r2SCAN+rVV10 predicts that a C atom (bonded to 3 H and C; one of 3 alike) of intact adsorbed dicobalt hexacarbonyl tert-butylacetylene on hydroxylated m-HfO2(-111) slab with 2.3 singly coordinated and 2.3 bridge-bonded OH groups per nm² of surface (adsorption density 0.76 nm⁻²) has a bond length C-H of 1.09 Å, a bond length C-C of 1.54 Å and a height above the adsorbate-free surface's top heavy atom of 4.8 Å. r2SCAN+rVV10 gives a C atom (bonded to H and 2 C; one of 2 alike) of intact adsorbed CoCp(CO)2 on pristine Al(111) (adsorption density 0.91 nm⁻²) (remark: partly dissociated, with a bond stretched by over 18%) a bond length C-H of 1.08 Å, a shortest bond length C-C of 1.36 Å, a longest bond length C-C of 1.45 Å and a height above the adsorbate-free surface's top heavy atom of 3.7 Å. r2SCAN+rVV10 predicts that a C atom (in C8H20HfN2; bonded to 3 H and C; one of 4 alike) of the adsorbed product of the step O-Hf(NEt2)3* + H → O-Hf(NEt2)2* + HNEt2 (earlier: Hf(NEt2)4 binds at O-H and loses NEt2 as HNEt2) on α-cristobalite SiO2(101) surface with 4.9 single silanol groups per nm² (adsorption density 0.61 nm⁻²) (remark: the product may have lower forms) has a bond length C-H of 1.09 Å, a bond length C-C of 1.53 Å and a height above the adsorbate-free surface's top heavy atom of 4.9 Å.